Simulation summary

non-crystalline InGaZnO4, Zn atom (neighbours O at 1.93, 1.97, 2.13 and 2.26 Å; nearest metal Ga at 2.73 Å; 1.88 Å from the defect) at an O vacancy (charge +1; the missing O was bonded to 1 In, 1 Ga and 1 Zn; nearest metals Zn at 1.9 Å, Ga at 2.0 Å, In at 2.6 Å, Ga at 2.6 Å and In at 2.9 Å) | LAK on r²SCAN geometries (remark: not checked against measurements; a learned potential made the glass; it may ionize in a larger cell; the isotropic part lacks core polarization; this form is never the stable one in HSE06) | isotropic ⁶⁷Zn hyperfine coupling: 67.9 MHz | principal ⁶⁷Zn hyperfine value (smallest in size): 60.1 MHz | principal ⁶⁷Zn hyperfine value (middle in size): 61.1 MHz | principal ⁶⁷Zn hyperfine value (largest in size): 82.6 MHz
amorphous Ga-Zn oxide (Ga:Zn = 1:5), Zn atom (neighbours O at 1.94, 1.96 and 1.98 Å; H at 1.72 and 1.82 Å; nearest metal Ga at 3.05 Å; 1.72 Å from the defect) at an O vacancy holding two H (charge +1; as two H on metals; the missing O was bonded to 2 Ga and 1 Zn; nearest metals Ga at 1.7 Å, Zn at 1.8 Å, Ga at 2.9 Å, Zn at 3.5 Å and Zn at 3.5 Å) | HSE06 on r²SCAN geometries (remark: a learned potential made the glass; the isotropic part lacks core polarization; this form is never the stable one in HSE06) | isotropic ⁶⁷Zn hyperfine coupling: -69.3 MHz | principal ⁶⁷Zn hyperfine value (smallest in size): -50.7 MHz | principal ⁶⁷Zn hyperfine value (middle in size): -70.1 MHz | principal ⁶⁷Zn hyperfine value (largest in size): -87.2 MHz
non-crystalline Ga-Zn oxide of metal composition Ga:Zn = 1:2, Zn atom (neighbours O at 1.85, 1.87 and 2.05 Å; H at 1.81 Å; nearest metal Zn at 2.91 Å; 1.81 Å from the defect) at interstitial H (charge 0; as H on metal; nearest metals Zn at 1.8 Å, Zn at 1.8 Å, Zn at 2.0 Å, Zn at 2.6 Å and Ga at 2.8 Å) | HSE06 on r²SCAN geometries (remark: a learned potential made the glass; the structure isn't a minimum in HSE06; the isotropic part lacks core polarization; this form is never the stable one in HSE06) | isotropic ⁶⁷Zn hyperfine coupling: -39.3 MHz | principal ⁶⁷Zn hyperfine value (smallest in size): -26.7 MHz | principal ⁶⁷Zn hyperfine value (middle in size): -40.2 MHz | principal ⁶⁷Zn hyperfine value (largest in size): -51.0 MHz
amorphous indium gallium zinc oxide with an atomic ratio of In:Ga:Zn = 1:1:4, Zn atom (neighbours O at 1.88, 1.97, 2.03 and 2.17 Å; H at 1.83 Å; nearest metal Zn at 2.84 Å; 1.83 Å from the defect) at interstitial H (charge 0; as H on metal; nearest metals Zn at 1.8 Å, Zn at 2.1 Å, Ga at 2.4 Å, Zn at 2.4 Å and Zn at 2.9 Å) | HSE06 on r²SCAN geometries (remark: a learned potential made the glass; the isotropic part lacks core polarization; this form is never the stable one in HSE06) | isotropic ⁶⁷Zn hyperfine coupling: -35.0 MHz | principal ⁶⁷Zn hyperfine value (smallest in size): -21.6 MHz | principal ⁶⁷Zn hyperfine value (middle in size): -36.5 MHz | principal ⁶⁷Zn hyperfine value (largest in size): -46.9 MHz
amorphous indium gallium zinc oxide with an atomic ratio of In:Ga:Zn = 1:3:6, Zn atom (neighbours O at 1.90, 1.94, 2.02 and 2.04 Å; nearest metal Ga at 2.88 Å; 4.12 Å from the defect) at interstitial H (charge 0; as H on metal; nearest metals Zn at 1.7 Å, In at 2.3 Å, Zn at 2.5 Å, Ga at 2.6 Å and Ga at 3.2 Å) | LAK on r²SCAN geometries (remark: a learned potential made the glass; the structure isn't a minimum in HSE06; the isotropic part lacks core polarization; this form is never the stable one in HSE06) | isotropic ⁶⁷Zn hyperfine coupling: 0.4 MHz | principal ⁶⁷Zn hyperfine value (smallest in size): -0.7 MHz | principal ⁶⁷Zn hyperfine value (middle in size): -4.4 MHz | principal ⁶⁷Zn hyperfine value (largest in size): 6.3 MHz
non-crystalline In-Zn oxide of metal composition In:Zn = 1:5, Zn atom (neighbours O at 1.92, 1.99 and 1.99 Å; H at 1.78 Å; nearest metal Zn at 2.83 Å; 1.78 Å from the defect) at interstitial H (charge 0; as H on metal; nearest metals Zn at 1.6 Å, Zn at 1.8 Å, In at 2.7 Å, Zn at 2.9 Å and Zn at 2.9 Å) | r²SCAN (remark: a learned potential made the glass; the structure isn't a minimum in HSE06; the isotropic part lacks core polarization; this form is never the stable one in HSE06) | isotropic ⁶⁷Zn hyperfine coupling: -22.1 MHz | principal ⁶⁷Zn hyperfine value (smallest in size): -10.3 MHz | principal ⁶⁷Zn hyperfine value (middle in size): -26.6 MHz | principal ⁶⁷Zn hyperfine value (largest in size): -29.4 MHz
non-crystalline In-Zn oxide of metal composition In:Zn = 1:3, Zn atom (neighbours O at 1.95, 1.98 and 2.01 Å; H at 1.78 and 1.86 Å; nearest metal Zn at 2.94 Å; 1.78 Å from the defect) at an O vacancy holding two H (charge +1; as two H on metals; the missing O was bonded to 1 In and 3 Zn; nearest metals Zn at 1.9 Å, Zn at 2.1 Å, Zn at 2.2 Å, In at 2.4 Å and Zn at 3.0 Å) | LAK on r²SCAN geometries (remark: a learned potential made the glass; the structure isn't a minimum in HSE06; the isotropic part lacks core polarization; this form is never the stable one in HSE06) | isotropic ⁶⁷Zn hyperfine coupling: -28.6 MHz | principal ⁶⁷Zn hyperfine value (smallest in size): -16.6 MHz | principal ⁶⁷Zn hyperfine value (middle in size): -28.0 MHz | principal ⁶⁷Zn hyperfine value (largest in size): -41.0 MHz
non-crystalline Ga-Zn oxide of metal composition Ga:Zn = 1:1, Zn atom (neighbours O at 1.97, 1.99, 1.99 and 2.04 Å; nearest metal Ga at 2.77 Å; 5.29 Å from the defect) at an O vacancy (charge +1; the missing O was bonded to 2 Ga and 1 Zn; nearest metals Ga at 1.5 Å, Ga at 2.0 Å, Zn at 2.1 Å, Ga at 3.3 Å and Ga at 3.4 Å) | r²SCAN (remark: not checked against measurements; a learned potential made the glass; the isotropic part lacks core polarization; this form is never the stable one in HSE06) | isotropic ⁶⁷Zn hyperfine coupling: 12.4 MHz | principal ⁶⁷Zn hyperfine value (smallest in size): 11.8 MHz | principal ⁶⁷Zn hyperfine value (middle in size): 11.9 MHz | principal ⁶⁷Zn hyperfine value (largest in size): 13.4 MHz
non-crystalline Ga-Zn oxide of metal composition Ga:Zn = 2:1, Zn atom (neighbours O at 1.90, 1.94, 1.99 and 2.03 Å; nearest metal Ga at 3.04 Å; 2.77 Å from the defect) at interstitial H (charge 0; as H on metal; nearest metals Zn at 1.7 Å, Zn at 2.8 Å, Ga at 3.2 Å, Ga at 3.3 Å and Ga at 3.4 Å) | HSE06 on r²SCAN geometries (remark: a learned potential made the glass; the isotropic part lacks core polarization; this form is never the stable one in HSE06) | isotropic ⁶⁷Zn hyperfine coupling: -10.9 MHz | principal ⁶⁷Zn hyperfine value (smallest in size): -10.4 MHz | principal ⁶⁷Zn hyperfine value (middle in size): -10.9 MHz | principal ⁶⁷Zn hyperfine value (largest in size): -11.6 MHz